Relaxed structures from a DFT study of C on N's site next to Si on B's site in BN (F-43m)

They can include metastable forms and reference structures, such as a clean host or a free molecule. Learned potentials proposed many of the starting structures, and made any amorphous part.

A periodic cell (B127CN127Si), relaxed in DD-r2SCAN (22.4% exact exchange):
256
Lattice="-7.1836 7.1836 7.1836 7.1836 -7.1836 7.1836 7.1836 7.1836 -7.1836" pbc="T T T"
N 6.284 8.079 -6.284
B 7.183 5.39 -5.387
N 8.081 4.491 -4.488
N 6.285 6.285 -4.49
B 7.178 3.602 -3.586
B 5.386 5.39 -3.593
B 5.387 8.976 -3.594
N 4.485 2.695 -2.692
N 8.077 2.712 -2.676
N 6.284 4.493 -2.692
N 4.491 6.285 -2.696
N 2.694 8.081 -2.695
B 7.178 1.8 -1.783
B 10.774 1.8 -1.787
B 5.386 3.593 -1.794
B 8.978 3.602 -1.784
B 3.596 5.383 -1.8
B 7.186 5.391 -1.795
B 5.398 7.184 -1.805
B 3.596 8.984 -1.806
N 4.484 0.897 -0.893
N 8.077 0.901 -0.891
N 11.674 0.899 -0.893
N 2.692 2.686 -0.904
N 6.283 2.696 -0.893
N 9.876 2.7 -0.89
N 4.491 4.488 -0.901
N 8.082 4.495 -0.893
N 2.695 6.283 -0.903
N 6.292 6.286 -0.904
N 4.506 8.085 -0.915
N 2.695 9.897 -0.917
N 0.898 11.675 -0.898
B 0.002 -0.002 0.003
B 3.588 0 0.004
B 7.181 0.001 0.004
B 10.774 -0.001 0
B 1.794 1.792 -0.001
B 5.385 1.795 0.004
B 8.978 1.797 0.004
B 12.568 1.792 0.001
B 3.59 3.583 -0.004
B 7.183 3.594 0.004
B 10.771 3.592 0.004
B 1.796 5.348 -0.032
B 5.395 5.388 -0.004
B 3.631 7.182 -0.032
B 1.798 9.017 -0.037
N 0.817 6.222 0.819
N 2.756 8.161 0.819
N 0.899 -0.898 0.901
N 4.487 -0.898 0.901
N 8.081 -0.897 0.899
N 11.672 -0.898 0.899
N 2.692 0.897 0.899
N 6.284 0.897 0.901
N 9.875 0.897 0.899
N 0.894 2.688 0.895
N 4.491 2.689 0.898
N 8.081 2.694 0.901
N 11.667 2.689 0.9
N 2.694 4.47 0.882
N 6.289 4.488 0.898
N 4.509 6.285 0.882
N 0.895 9.884 0.897
N -0.9 11.675 0.9
B 3.591 -1.794 1.798
B 7.186 -1.793 1.796
B 10.772 -1.794 1.795
B 1.795 0 1.797
B 5.386 0.001 1.798
B 8.979 0 1.796
B 12.57 -0.001 1.795
B -0.003 1.792 1.796
B 3.59 1.796 1.797
B 7.185 1.793 1.798
B 10.772 1.793 1.796
B 1.794 3.588 1.795
B 5.398 3.581 1.801
B 8.977 3.592 1.798
B -0.033 5.348 1.798
B 3.622 5.356 1.801
B 7.182 5.388 1.797
Si 1.806 7.173 1.808
B 5.391 7.185 1.795
B -0.039 9.017 1.8
B 3.631 9.012 1.798
B 1.796 10.782 1.798
N 4.491 -2.691 2.695
N 8.083 -2.692 2.694
N 11.668 -2.689 2.694
N 2.692 -0.898 2.694
N 6.285 -0.897 2.695
N 9.876 -0.898 2.694
N 0.898 0.897 2.693
N 4.488 0.897 2.695
N 8.083 0.896 2.695
N 11.671 0.895 2.694
N -0.905 2.686 2.694
N 2.693 2.692 2.695
N 6.294 2.685 2.695
N 9.876 2.693 2.695
N 0.88 4.47 2.695
N 4.52 4.458 2.696
N 8.081 4.49 2.695
N -0.904 6.283 2.697
N 6.286 6.285 2.695
N -2.697 8.081 2.696
N 4.509 8.098 2.695
N -0.918 9.897 2.697
N 2.695 9.883 2.697
C 2.775 6.204 2.777
N 0.817 8.161 2.758
B 3.596 -3.587 3.597
B 10.772 -3.591 3.591
B 1.796 -1.794 3.593
B 5.386 -1.795 3.591
B 8.98 -1.797 3.59
B 0.002 0 3.59
B 3.589 0.001 3.59
B 7.183 0 3.591
B 10.775 -0.001 3.59
B 1.795 1.796 3.592
B 5.388 1.794 3.592
B 8.979 1.796 3.591
B -0.006 3.583 3.592
B 3.596 3.587 3.598
B 7.184 3.59 3.592
B 10.773 3.592 3.591
B -1.802 5.383 3.597
B 1.799 5.356 3.624
B 5.391 5.382 3.598
B -0.033 7.182 3.632
B 3.622 7.179 3.624
B 7.182 7.183 3.592
B -1.808 8.984 3.598
B 1.796 9.012 3.632
N 4.491 -4.487 4.492
N 2.693 -2.691 4.492
N 6.284 -2.695 4.487
N 9.877 -2.696 4.488
N 0.899 -0.898 4.489
N 4.484 -0.898 4.486
N 8.081 -0.899 4.489
N -0.895 0.897 4.485
N 2.693 0.897 4.49
N 6.284 0.896 4.488
N -2.694 2.695 4.487
N 0.896 2.689 4.492
N 4.492 2.687 4.494
N 8.082 2.694 4.488
N -0.902 4.488 4.492
N 2.694 4.458 4.522
N 6.291 4.486 4.494
N -2.698 6.285 4.492
N 0.88 6.285 4.51
N 4.52 6.284 4.522
N -0.917 8.085 4.508
N 2.694 8.098 4.51
B 5.386 -3.593 5.387
B 8.978 -3.603 5.378
B 3.589 -1.795 5.388
B 7.178 -1.801 5.378
B 1.796 0.001 5.388
B 5.376 -0.001 5.378
B 8.98 -0.001 5.382
B 0.003 1.795 5.386
B 3.59 1.794 5.39
B 7.179 1.799 5.382
B -1.796 3.593 5.387
B 1.799 3.581 5.399
B 5.387 3.591 5.389
B 8.979 3.602 5.378
B -3.594 5.39 5.388
B -0.006 5.388 5.397
B 3.596 5.382 5.393
B 7.184 5.388 5.39
B -1.807 7.184 5.4
B 1.794 7.185 5.392
B 5.398 7.179 5.399
B -3.596 8.976 5.388
N 6.283 -4.494 6.284
N 4.485 -2.695 6.285
N 8.077 -2.711 6.268
N 2.693 -0.897 6.287
N 6.265 -0.9 6.267
N 0.899 0.897 6.286
N 4.487 0.896 6.286
N 8.079 0.9 6.279
N -0.895 2.696 6.284
N 2.693 2.685 6.295
N 6.285 2.693 6.287
N -2.694 4.493 6.285
N 0.896 4.488 6.291
N 4.492 4.486 6.293
N -4.492 6.285 6.287
N -0.905 6.286 6.294
N 2.693 6.285 6.288
N 6.294 6.285 6.295
N -6.286 8.079 6.286
B 7.145 -0.003 7.147
B 7.178 -3.604 7.18
B 1.794 -1.793 7.187
B 5.376 -1.801 7.18
B 0.002 0.001 7.183
B 3.589 0 7.184
B -1.784 1.8 7.18
B 1.797 1.793 7.187
B 5.38 1.799 7.181
B -3.588 3.602 7.18
B 0.003 3.594 7.185
B 3.59 3.59 7.186
B 7.179 3.598 7.181
B -5.389 5.389 7.184
B -1.797 5.391 7.187
B 1.795 5.388 7.184
B 5.388 5.388 7.186
N 2.692 -2.692 8.085
N 6.267 -2.711 8.079
N 0.898 -0.897 8.083
N 4.487 -0.899 8.082
N -0.893 0.901 8.079
N 2.693 0.896 8.084
N 6.278 0.9 8.08
N -2.678 2.712 8.079
N 0.899 2.694 8.083
N 4.487 2.694 8.084
N -4.49 4.491 8.082
N -0.895 4.495 8.083
N 2.693 4.49 8.083
B 5.377 -3.603 8.98
B 3.588 -1.797 8.981
B 1.794 -0.001 8.981
B 5.38 -0.001 8.981
B 0.002 1.797 8.979
B 3.589 1.796 8.98
B -1.786 3.602 8.98
B 1.796 3.592 8.979
B 5.376 3.602 8.981
N 4.486 -2.696 9.878
N 2.692 -0.898 9.878
N 0.898 0.897 9.877
N -0.892 2.7 9.878
N 2.693 2.693 9.877
B 1.794 -1.794 10.774
B 3.588 -0.001 10.777
B -1.788 1.8 10.776
B 1.794 1.793 10.773
B 0.002 3.592 10.773
N 2.692 -2.689 11.669
N 0.897 -0.898 11.674
N -0.894 0.899 11.676
N 2.692 0.895 11.672
N 0.898 2.689 11.669
B 1.794 -0.001 12.571
B 0 1.792 12.57

A periodic cell (B127CN127Si, charge +1, net moment 1 μB), relaxed in r2SCAN:
256
Lattice="-7.2192 7.2192 7.2192 7.2192 -7.2192 7.2192 7.2192 7.2192 -7.2192" pbc="T T T"
N 6.316 8.12 -6.315
B 7.219 5.418 -5.413
B 5.414 7.219 -5.414
N 8.121 4.514 -4.511
N 6.317 6.316 -4.513
B 7.216 3.621 -3.605
B 5.414 5.415 -3.612
B 5.412 9.019 -3.611
N 4.509 2.707 -2.707
N 8.119 2.725 -2.69
N 6.316 4.514 -2.707
N 4.513 6.315 -2.71
N 4.51 9.926 -2.709
B 7.214 1.808 -1.792
B 10.831 1.817 -1.791
B 5.415 3.608 -1.807
B 9.025 3.622 -1.792
B 3.615 5.407 -1.815
B 7.223 5.416 -1.806
B 5.425 7.217 -1.816
B 3.613 9.026 -1.816
N 0.902 0.901 -0.901
N 4.506 0.9 -0.898
N 8.119 0.904 -0.898
N 11.733 0.905 -0.897
N 2.707 2.699 -0.909
N 6.315 2.708 -0.899
N 9.926 2.714 -0.894
N 4.515 4.508 -0.908
N 8.122 4.517 -0.898
N 2.709 6.314 -0.908
N 6.324 6.316 -0.909
N 4.528 8.123 -0.92
N 2.708 9.94 -0.916
N 0.902 11.732 -0.902
B 0.002 0.003 0.004
B 3.606 0 0.004
B 7.217 -0.001 0.004
B 10.829 0.001 0.002
B 1.805 1.801 -0.001
B 5.413 1.801 0.001
B 9.024 1.806 0.004
B 12.632 1.804 0.004
B 3.612 3.596 -0.012
B 7.222 3.61 0.001
B 10.826 3.611 0.005
B 1.807 5.371 -0.04
B 5.427 5.411 -0.012
B 3.651 7.216 -0.04
B 1.801 9.061 -0.037
N 0.833 6.244 0.835
N 2.779 8.189 0.835
N 0.903 -0.902 0.904
N 4.509 -0.902 0.906
N 8.122 -0.902 0.903
N 11.73 -0.902 0.903
N 2.706 0.902 0.904
N 6.316 0.901 0.904
N 9.925 0.901 0.903
N 0.9 2.703 0.901
N 4.514 2.702 0.901
N 8.122 2.707 0.904
N 11.725 2.703 0.905
N 2.71 4.491 0.883
N 6.321 4.509 0.901
N 4.532 6.313 0.883
N 0.901 9.93 0.903
N -0.904 11.733 0.903
B 3.61 -1.801 1.808
B 7.221 -1.803 1.806
B 10.826 -1.803 1.804
B 1.805 0.002 1.806
B 5.414 0 1.806
B 9.024 -0.001 1.804
B -0.003 1.801 1.806
B 3.609 1.803 1.804
B 7.222 1.801 1.803
B 10.825 1.802 1.806
B 1.802 3.601 1.804
B 5.425 3.598 1.797
B 9.023 3.609 1.806
B -0.042 5.371 1.809
B 3.637 5.386 1.774
B 7.22 5.413 1.804
Si 1.818 7.205 1.82
B 5.422 7.221 1.804
B -0.039 9.062 1.803
B 3.651 9.065 1.809
B 1.806 10.839 1.807
N 4.513 -2.703 2.709
N 8.123 -2.706 2.707
N 11.727 -2.705 2.706
N 2.706 -0.902 2.708
N 6.317 -0.901 2.708
N 9.925 -0.903 2.707
N 0.902 0.902 2.707
N 4.511 0.903 2.708
N 8.122 0.901 2.708
N 11.729 0.899 2.707
N -0.91 2.699 2.709
N 2.707 2.706 2.708
N 6.322 2.701 2.709
N 9.924 2.706 2.708
N 0.882 4.491 2.712
N 4.539 4.484 2.716
N 8.12 4.512 2.708
N -0.91 6.314 2.711
N 6.317 6.316 2.708
N 4.532 8.141 2.712
N -0.917 9.94 2.71
N 2.709 9.933 2.711
C 2.815 6.207 2.817
N 0.833 8.189 2.781
B 3.615 -3.599 3.617
B 7.223 -3.608 3.608
B 1.806 -1.801 3.611
B 5.414 -1.802 3.609
B 9.025 -1.806 3.606
B 0.002 0 3.608
B 3.607 0.001 3.609
B 7.219 0 3.606
B 10.829 -0.002 3.606
B 1.803 1.803 3.611
B 5.414 1.803 3.606
B 9.023 1.804 3.606
B -0.014 3.596 3.614
B 3.61 3.603 3.612
B 7.22 3.609 3.606
B 10.825 3.609 3.609
B -1.816 5.407 3.617
B 1.772 5.386 3.639
B 5.42 5.413 3.612
B 3.637 7.251 3.639
B -1.818 9.026 3.614
B -0.042 7.216 3.653
B 1.807 9.065 3.653
N 4.515 -4.506 4.516
N 2.707 -2.703 4.515
N 6.316 -2.707 4.51
N 9.927 -2.71 4.509
N 0.904 -0.902 4.511
N 4.508 -0.901 4.51
N 8.121 -0.903 4.511
N -0.899 0.9 4.508
N 2.706 0.903 4.513
N 6.316 0.902 4.511
N 9.926 0.902 4.511
N 0.899 2.702 4.516
N 4.514 2.702 4.516
N 8.121 2.707 4.511
N -0.909 4.508 4.516
N 2.714 4.484 4.54
N 6.321 4.508 4.516
N -2.712 6.315 4.515
N 0.882 6.313 4.534
N 4.539 6.309 4.54
N -0.921 8.123 4.53
N 2.71 8.141 4.534
B 7.222 -5.415 5.415
B 5.415 -3.607 5.416
B 9.025 -3.622 5.403
B 3.607 -1.802 5.416
B 7.216 -1.809 5.403
B 1.804 0 5.415
B 5.403 0.001 5.405
B 9.025 -0.002 5.404
B -0.001 1.801 5.415
B 3.605 1.803 5.416
B 7.213 1.81 5.405
B -1.809 3.608 5.416
B 1.795 3.598 5.427
B 5.411 3.611 5.413
B 9.022 3.62 5.405
B -3.614 5.415 5.416
B -0.014 5.411 5.428
B 3.61 5.413 5.422
B 7.22 5.418 5.416
B -5.416 7.219 5.415
B -1.818 7.218 5.427
B 1.802 7.221 5.423
B 5.425 7.227 5.427
B -3.613 9.019 5.413
N 6.315 -4.514 6.317
N 4.509 -2.707 6.318
N 8.119 -2.724 6.3
N 2.706 -0.901 6.319
N 6.302 -0.904 6.304
N 0.902 0.901 6.318
N 4.509 0.902 6.317
N 8.12 0.903 6.314
N -0.901 2.708 6.317
N 2.707 2.701 6.323
N 6.316 2.707 6.318
N -2.709 4.514 6.318
N 0.899 4.509 6.322
N 4.514 4.509 6.323
N -4.514 6.316 6.319
N -0.91 6.316 6.325
N 2.707 6.316 6.318
N 6.322 6.316 6.323
B 7.214 -3.622 7.216
B 1.804 -1.803 7.223
B 5.402 -1.809 7.217
B 0.002 -0.001 7.218
B 3.605 0 7.22
B 7.18 0.002 7.182
B -1.794 1.808 7.216
B 1.801 1.801 7.223
B 5.403 1.81 7.215
B -3.607 3.621 7.217
B -0.001 3.61 7.223
B 3.605 3.609 7.222
B 7.213 3.619 7.215
B -5.415 5.418 7.22
B -1.808 5.416 7.225
B 1.803 5.413 7.221
B 5.414 5.418 7.222
N 2.706 -2.706 8.125
N 6.298 -2.724 8.12
N 0.902 -0.902 8.123
N 4.509 -0.903 8.123
N -0.899 0.904 8.121
N 2.706 0.901 8.124
N 6.312 0.903 8.122
N -2.691 2.725 8.12
N 0.902 2.707 8.123
N 4.51 2.707 8.123
N -4.512 4.514 8.123
N -0.899 4.517 8.124
N 2.706 4.512 8.122
B 5.401 -3.622 9.026
B 3.604 -1.806 9.027
B 1.802 -0.001 9.026
B 5.403 -0.002 9.026
B 0.002 1.806 9.025
B 3.605 1.804 9.025
B -1.794 3.622 9.026
B 1.804 3.609 9.025
B 5.403 3.62 9.023
N 4.507 -2.71 9.928
N 2.705 -0.903 9.927
N 0.902 0.901 9.926
N 4.509 0.902 9.928
N -0.896 2.714 9.928
N 2.706 2.706 9.926
B 1.802 -1.803 10.828
B 0 0.001 10.83
B 3.604 -0.002 10.831
B -1.792 1.817 10.833
B 1.804 1.802 10.827
B 3.607 3.609 10.826
N 2.705 -2.705 11.729
N 0.901 -0.902 11.732
N -0.899 0.905 11.735
N 2.706 0.899 11.73
N 0.903 2.703 11.727

A periodic cell (B127CN127Si), relaxed in r2SCAN:
256
Lattice="-7.2192 7.2192 7.2192 7.2192 -7.2192 7.2192 7.2192 7.2192 -7.2192" pbc="T T T"
N 6.315 8.119 -6.316
B 7.218 5.416 -5.414
N 8.121 4.514 -4.51
N 6.316 6.317 -4.512
B 7.214 3.62 -3.604
B 5.413 5.416 -3.61
B 5.413 9.021 -3.612
N 4.507 2.708 -2.706
N 8.117 2.725 -2.689
N 6.315 4.516 -2.706
N 4.513 6.316 -2.709
N 2.707 8.121 -2.708
B 7.214 1.809 -1.791
B 10.827 1.809 -1.796
B 5.412 3.61 -1.803
B 9.023 3.62 -1.793
B 3.614 5.409 -1.809
B 7.221 5.418 -1.804
B 5.425 7.219 -1.814
B 3.614 9.028 -1.815
N 4.506 0.901 -0.897
N 8.117 0.906 -0.896
N 11.732 0.903 -0.897
N 2.706 2.7 -0.908
N 6.314 2.709 -0.898
N 9.925 2.713 -0.894
N 4.513 4.51 -0.905
N 8.122 4.517 -0.897
N 2.708 6.314 -0.907
N 6.323 6.317 -0.908
N 4.528 8.125 -0.92
N 2.708 9.945 -0.921
N 0.903 11.733 -0.902
B 0.002 -0.002 0.003
B 3.606 0 0.004
B 7.216 0.001 0.004
B 10.827 -0.001 0
B 1.803 1.801 -0.001
B 5.411 1.804 0.004
B 9.022 1.806 0.004
B 12.63 1.801 0.001
B 3.608 3.601 -0.004
B 7.219 3.612 0.004
B 10.824 3.61 0.004
B 1.805 5.374 -0.032
B 5.422 5.415 -0.004
B 3.649 7.218 -0.032
B 1.807 9.061 -0.037
N 0.821 6.253 0.823
N 2.769 8.202 0.823
N 0.904 -0.903 0.905
N 4.509 -0.902 0.905
N 8.121 -0.901 0.904
N 11.73 -0.903 0.903
N 2.705 0.901 0.904
N 6.315 0.902 0.905
N 9.924 0.902 0.904
N 0.898 2.701 0.9
N 4.513 2.702 0.902
N 8.121 2.707 0.905
N 11.725 2.703 0.904
N 2.707 4.492 0.886
N 6.321 4.51 0.902
N 4.531 6.316 0.886
N 0.899 9.933 0.901
N -0.904 11.733 0.904
B 3.609 -1.802 1.807
B 7.221 -1.802 1.805
B 10.826 -1.803 1.804
B 1.804 0 1.806
B 5.413 0.001 1.807
B 9.023 0 1.805
B 12.632 -0.001 1.804
B -0.003 1.801 1.804
B 3.608 1.805 1.806
B 7.221 1.802 1.807
B 10.825 1.802 1.805
B 1.802 3.605 1.804
B 5.424 3.599 1.81
B 9.022 3.61 1.807
B -0.034 5.374 1.807
B 3.639 5.384 1.811
B 7.218 5.415 1.806
Si 1.816 7.207 1.817
B 5.418 7.221 1.804
B -0.039 9.061 1.809
B 3.649 9.056 1.807
B 1.805 10.835 1.807
N 4.513 -2.704 2.708
N 8.123 -2.706 2.707
N 11.725 -2.703 2.707
N 2.706 -0.902 2.707
N 6.316 -0.902 2.708
N 9.925 -0.902 2.707
N 0.902 0.901 2.706
N 4.511 0.902 2.708
N 8.123 0.9 2.708
N 11.729 0.9 2.707
N -0.91 2.699 2.707
N 2.706 2.705 2.708
N 6.325 2.698 2.708
N 9.925 2.706 2.708
N 0.884 4.492 2.708
N 4.542 4.481 2.709
N 8.121 4.512 2.708
N -0.909 6.314 2.71
N 6.317 6.316 2.708
N -2.71 8.121 2.709
N 4.531 8.138 2.708
N -0.923 9.945 2.71
N 2.708 9.932 2.71
C 2.789 6.234 2.79
N 0.821 8.202 2.771
B 3.614 -3.604 3.615
B 10.826 -3.609 3.609
B 1.805 -1.802 3.611
B 5.413 -1.803 3.608
B 9.024 -1.806 3.608
B 0.002 0 3.607
B 3.606 0.001 3.608
B 7.218 0 3.608
B 10.829 -0.001 3.608
B 1.804 1.805 3.61
B 5.415 1.803 3.61
B 9.023 1.804 3.608
B -0.006 3.601 3.61
B 3.614 3.605 3.616
B 7.22 3.608 3.61
B 10.826 3.61 3.608
B -1.811 5.409 3.615
B 1.81 5.384 3.641
B 5.418 5.409 3.616
B 3.639 7.213 3.641
B 7.217 7.219 3.61
B -1.817 9.028 3.616
B -0.034 7.218 3.65
B 1.805 9.056 3.65
N 4.513 -4.509 4.515
N 2.706 -2.704 4.515
N 6.315 -2.708 4.509
N 9.926 -2.709 4.51
N 0.904 -0.902 4.511
N 4.506 -0.902 4.508
N 8.121 -0.904 4.511
N -0.899 0.901 4.507
N 2.706 0.902 4.512
N 6.315 0.901 4.511
N -2.707 2.708 4.509
N 0.901 2.702 4.514
N 4.515 2.7 4.516
N 8.122 2.708 4.511
N -0.907 4.51 4.515
N 2.707 4.481 4.544
N 6.322 4.508 4.516
N -2.711 6.316 4.515
N 0.884 6.316 4.533
N 4.542 6.315 4.544
N -0.922 8.125 4.53
N 2.707 8.139 4.533
B 5.412 -3.611 5.414
B 9.023 -3.621 5.405
B 3.607 -1.803 5.415
B 7.214 -1.81 5.404
B 1.805 0.001 5.414
B 5.403 -0.001 5.405
B 9.024 -0.001 5.408
B 0.003 1.804 5.413
B 3.608 1.803 5.416
B 7.215 1.808 5.408
B -1.804 3.611 5.414
B 1.809 3.599 5.426
B 5.414 3.609 5.416
B 9.024 3.62 5.405
B -3.612 5.416 5.415
B -0.005 5.415 5.424
B 3.614 5.409 5.42
B 7.22 5.415 5.416
B -1.816 7.219 5.427
B 1.802 7.221 5.419
B 5.424 7.214 5.426
B -3.614 9.021 5.415
N 6.314 -4.516 6.315
N 4.507 -2.708 6.316
N 8.117 -2.725 6.299
N 2.706 -0.902 6.318
N 6.297 -0.904 6.298
N 0.904 0.902 6.317
N 4.509 0.901 6.317
N 8.119 0.904 6.31
N -0.899 2.709 6.315
N 2.706 2.698 6.326
N 6.316 2.707 6.318
N -2.707 4.516 6.316
N 0.901 4.51 6.322
N 4.515 4.508 6.324
N -4.514 6.316 6.318
N -0.91 6.317 6.325
N 2.706 6.316 6.319
N 6.325 6.316 6.326
N -6.317 8.119 6.317
B 7.214 -3.623 7.215
B 1.803 -1.802 7.223
B 5.402 -1.81 7.216
B 0.003 0.001 7.218
B 3.607 0 7.22
B 7.181 -0.004 7.182
B -1.793 1.809 7.215
B 1.806 1.802 7.222
B 5.407 1.808 7.217
B -3.605 3.62 7.216
B 0.003 3.612 7.22
B 3.608 3.608 7.221
B 7.215 3.616 7.217
B -5.415 5.416 7.22
B -1.806 5.418 7.223
B 1.804 5.415 7.219
B 5.415 5.415 7.221
N 2.706 -2.706 8.125
N 6.298 -2.725 8.119
N 0.902 -0.901 8.123
N 4.509 -0.904 8.122
N -0.897 0.906 8.119
N 2.706 0.9 8.124
N 6.309 0.904 8.12
N -2.691 2.725 8.119
N 0.904 2.707 8.123
N 4.509 2.708 8.124
N -4.512 4.514 8.122
N -0.899 4.517 8.123
N 2.706 4.512 8.123
B 5.403 -3.621 9.024
B 3.606 -1.806 9.026
B 1.803 0 9.025
B 5.407 -0.001 9.026
B 0.002 1.806 9.024
B 3.607 1.804 9.025
B -1.794 3.62 9.024
B 1.805 3.61 9.023
B 5.403 3.62 9.025
N 4.508 -2.709 9.927
N 2.706 -0.902 9.927
N 0.902 0.902 9.926
N -0.896 2.713 9.926
N 2.706 2.706 9.926
B 1.803 -1.803 10.827
B 3.606 -0.001 10.83
B -1.797 1.809 10.829
B 1.803 1.802 10.826
B 0.002 3.61 10.826
N 2.705 -2.703 11.727
N 0.902 -0.903 11.731
N -0.899 0.903 11.734
N 2.706 0.9 11.73
N 0.902 2.703 11.727
B 1.803 -0.001 12.634
B -0.001 1.801 12.632
